Calculated properties

| Compound | Case | Theory | Remark | Adsorption energy (negative if bound) [eV] |
|---|---|---|---|---|
| pyridine adsorbed on α-cristobalite SiO2(101) with 2.4 OSiMe3 and 2.4 OH per nm² | intact molecule, surface coverage 0.61 nm^-2 | rev-vdW-DF2//r2SCAN+rVV10 | not checked against measurements; one of several forms of this termination | -0.76 |